Simulation summary

alpha-Ta2C [P-3m1], +2.4% biaxial strain in the (0001) plane by PBE (remark: doubtful: it includes the strain energy of another functional's geometry) -> strain energy Es 8.308 meV atom⁻¹
GeO₈Sn₃ [R3m, rhombohedral] by MACE-MPA-0 (machine-learned potential) -> average volume per atom 27.7 Å3/atom
ZrNb3O8 [Pmm2] by PBEsol -> enthalpy of formation -2.71 eV/atom
gallium arsenide [P6₃/mmc, hexagonal] by PBEsol (remark: doubtful: it includes the strain energy of another functional's geometry) -> energy relative to wurtzite 283.9 meV atom⁻¹
RuNiSi4 [R-3m] by MACE-MPA-0 (machine-learned potential) -> G_VRH 18.15 GPa, modulus of elasticity (Hill average) 52.40 GPa, C11 172.1 GPa, C12 139.0 GPa, C13 135.7 GPa, C33 234.9 GPa
Fe₂O₁₀Sr₅W [I4/mmm, tetragonal] by PBE+U -> lattice parameter along the a axis 5.370 Å, c-axis lattice parameter 18.38 Å
GeSn [Pmma, orthorhombic] by PBEsol -> distance from tin to the furthest atom in its first coordination sphere 2.778 Å
Cs₂MnO₃ [Cmce, orthorhombic] by PBE+U -> average volume per atom 23.1 Å3/atom